Computed values

| formula | space group | system | theory | remark | result |
|---|---|---|---|---|---|
| LaPb3 | Pm-3m | - | r2SCAN | doubtful | density of states within about 0.2 eV of the Fermi energy 0.638 states/eV per atom; Fermi-surface average of vF 5.451 10⁵ m/s |
| Pd2TiNiGe2 | P-6m2 | - | PBE | - | density of states within about 0.2 eV of the Fermi energy 0.703 states/eV per atom |
| MoFe2B4 | Immm | under uniaxial strain of +1.5% in the [001] direction, other dimensions fixed | LAK | doubtful: the cells may be in different spin or electronic states, so their differences needn't come from the stated change | density of states within about 0.2 eV of the Fermi energy 0.440 states/eV per atom; spin polarization near the Fermi level -34.18 %; maximum site-projected spin moment 2.114 μ_B |
| PdHgPb4 | I422 | - | WC | - | density of states within about 0.2 eV of the Fermi energy 0.409 states/eV per atom |
| PbHgSSe | Pmm2 | - | PW91 | doubtful | density of states within about 0.2 eV of the Fermi energy 0.096 states/eV per atom |
| NbNiAl2 | I4/mmm | - | r2SCAN | - | density of states within about 0.2 eV of the Fermi energy 0.699 states/eV per atom; Fermi-surface average of vF 3.107 10⁵ m/s |
| W2MoGeSi5 | Cm | ε_biax = +1.5% in the (001) plane, all other strains zero | LDA | doubtful | density of states within about 0.2 eV of the Fermi energy 0.118 states/eV per atom |
| AuAgIn | P63/mmc | - | PBE | - | density of states within about 0.2 eV of the Fermi energy 0.224 states/eV per atom |
| ScNiO3 | P4mm | at 4.5 GPa | PBEsol | - | density of states within about 0.2 eV of the Fermi energy 0.276 states/eV per atom |
| Cd2Sn2S3Te | Pmmm | at 3 GPa | WC | - | density of states within about 0.2 eV of the Fermi energy 0.193 states/eV per atom |
| Ti3IrSi4 | Pm | ε_biax = +1% in the (001) plane, all other strains zero | r2SCAN | - | density of states within about 0.2 eV of the Fermi energy 0.487 states/eV per atom; E_strain 3.232 meV/atom; average in-plane stress (tensile positive) 3.884 GPa |
| Ni3In2PBr | R3m | ε_biax = +2% in the (0001) plane, all other strains zero | r2SCAN | - | density of states within about 0.2 eV of the Fermi energy 0.422 states/eV per atom |
| PbSi4CGe4 | R3m | - | r2SCAN | - | density of states within about 0.2 eV of the Fermi energy 0.220 states/eV per atom |
| TiGe | Fm-3m | - | optB88-vdW | - | density of states within about 0.2 eV of the Fermi energy 0.291 states/eV per atom; Fermi-surface average of vF 3.714 10⁵ m/s |
| LaTi2BiO6 | R32 | +1.6% isotropic strain within the (0001) plane | PBEsol | - | density of states within about 0.2 eV of the Fermi energy 0.352 states/eV per atom; E_strain 4.605 meV/atom; average in-plane stress (tensile positive) 4.301 GPa |
| NiAs-type NiBi | P6_3/mmc | - | PBEsol | - | density of states within about 0.2 eV of the Fermi energy 0.631 states/eV per atom |
| GePb2 | I-4m2 | - | PBEsol | - | density of states within about 0.2 eV of the Fermi energy 0.270 states/eV per atom |
| η-AuSn4 | Ccce | - | PBE | - | density of states within about 0.2 eV of the Fermi energy 0.479 states/eV per atom |
| PtNi2Cu | P-6m2 | - | WC | - | density of states within about 0.2 eV of the Fermi energy 1.456 states/eV per atom; Fermi-surface average of vF 2.429 10⁵ m/s; spin polarization near the Fermi level -68.00 %; maximum site-projected spin moment 0.603 μ_B |
| Pb3CdTaP4 | P-43m | at 8 GPa | PBEsol | - | density of states within about 0.2 eV of the Fermi energy 0.530 states/eV per atom |
| tetragonal LaC2 | I4/mmm | +0.8% uniaxial strain along [001] | r2SCAN | - | density of states within about 0.2 eV of the Fermi energy 0.333 states/eV per atom; Fermi-surface average of vF 7.445 10⁵ m/s; E_strain 1.140 meV/atom; applied uniaxial stress (σ > 0 for tension) 2.604 GPa |
| NbMo3C2N2 | Pm | -2.4% biaxial strain in the (010) plane | LDA (VWN) | - | density of states within about 0.2 eV of the Fermi energy 0.298 states/eV per atom |
| Y2VN2O2 | P-6m2 | at 2.5 GPa | optB88-vdW | - | density of states within about 0.2 eV of the Fermi energy 0.446 states/eV per atom; spin polarization near the Fermi level 83.67 %; maximum site-projected spin moment 0.780 μ_B |
| Pt4Ge3Si3 | P-6m2 | +2% uniaxial strain along [11-20] | PBE | - | density of states within about 0.2 eV of the Fermi energy 0.354 states/eV per atom; E_strain 1.405 meV/atom; applied uniaxial stress (σ > 0 for tension) 1.542 GPa |